Simulation summary

Formula	Symmetry	Case	Functional	Remark	Mean phonon-defect scattering rate from the force-constant change alone (0.5 THz) [ns⁻¹]	Mean phonon-defect scattering rate from the force-constant change alone (1 THz) [ns⁻¹]	Mean phonon-defect scattering rate from the force-constant change alone (1.5 THz) [ns⁻¹]	Mean phonon-defect scattering rate from the force-constant change alone (2 THz) [ns⁻¹]	Mean phonon-defect scattering rate from the force-constant change alone (3 THz) [ns⁻¹]	Mean phonon-defect scattering rate from the force-constant change alone (4 THz) [ns⁻¹]
ZnInGaO4	No. 160	substitutional Au on the In site, ordered cell, neutral defect density 1e20 cm⁻³	r2SCAN + T-matrix and Boltzmann transport	this method missed its lab check; the real, disordered material conducts heat much less well	0.019	0.27	1.5	2.9	34	48